Calculated properties

Pt₅AgP₂ in Immm was studied in DFT (r2SCAN), where its R(450 nm) equals 48 %, its R(550 nm) equals 52 %, its R(633 nm) equals 52 % and its R(650 nm) equals 52 %.
Rh₃Ir₂Pt in P4/mmm was studied in DFT (r2SCAN), where its R(450 nm) equals 76 %, its R(550 nm) equals 79 %, its R(633 nm) equals 79 % and its R(650 nm) equals 79 %.
Within DFT (r2SCAN), Sc₆Pd₂In in Immm is found to have a R(450 nm) of 45 %, a R(550 nm) of 52 %, a R(633 nm) of 57 % and a R(650 nm) of 57 %.
Within DFT (r2SCAN), Sc₅Ir₄In in P4/mmm is found to have a R(450 nm) of 38 %, a R(550 nm) of 48 %, a R(633 nm) of 57 % and a R(650 nm) of 59 %.
ZrGaAl in P-6m2 was studied in DFT (r2SCAN), where its R(450 nm) equals 46 %, its R(550 nm) equals 49 %, its R(633 nm) equals 48 % and its R(650 nm) equals 48 %.
SrIr₂Ga₃ in Cmcm was studied in DFT (r2SCAN), where its R(450 nm) equals 43 %, its R(550 nm) equals 46 %, its R(633 nm) equals 57 % and its R(650 nm) equals 58 %.
Within DFT (r2SCAN), Hf4MnIn3 in P4/mmm is found to have a R(450 nm) of 47 %, a R(550 nm) of 46 %, a R(633 nm) of 48 % and a R(650 nm) of 48 %.
Within DFT (r2SCAN), Hf₆TiIn in P4/mmm is found to have a R(450 nm) of 52 %, a R(550 nm) of 58 %, a R(633 nm) of 59 % and a R(650 nm) of 61 %.
Within DFT (r2SCAN), HgNi₂S₃ in P-3m1 is found to have a R(450 nm) of 53 %, a R(550 nm) of 48 %, a R(633 nm) of 48 % and a R(650 nm) of 48 %.
La6Zn2Al in Immm was studied in DFT (r2SCAN), where its R(450 nm) equals 64 %, its R(550 nm) equals 67 %, its R(633 nm) equals 67 % and its R(650 nm) equals 67 %.
Within DFT (r2SCAN), Sr₂Pt₄In₃Ge in P-4m2 is found to have a R(450 nm) of 51 %, a R(550 nm) of 63 %, a R(633 nm) of 67 % and a R(650 nm) of 66 %.
Within DFT (r2SCAN), Zr₆AlTe₂ in P-62m is found to have a R(450 nm) of 43 %, a R(550 nm) of 55 %, a R(633 nm) of 62 % and a R(650 nm) of 62 %.
Ni₂SnSb in P-6m2 was studied in DFT (r2SCAN), where its R(450 nm) equals 43 %, its R(550 nm) equals 50 %, its R(633 nm) equals 54 % and its R(650 nm) equals 55 %.
Within DFT (r2SCAN), HfZr₂C₃ in C2/m is found to have a R(450 nm) of 39 %, a R(550 nm) of 43 %, a R(633 nm) of 46 % and a R(650 nm) of 46 %.
Sr3Rh4Sn13 in Pm-3n was studied in DFT (r2SCAN), where its R(450 nm) equals 54 %, its R(550 nm) equals 58 %, its R(633 nm) equals 57 % and its R(650 nm) equals 56 %.
Within DFT (r2SCAN), Mg₃Ni₉C₂P in P-3m1 is found to have a R(450 nm) of 39 %, a R(550 nm) of 50 %, a R(633 nm) of 57 % and a R(650 nm) of 57 %.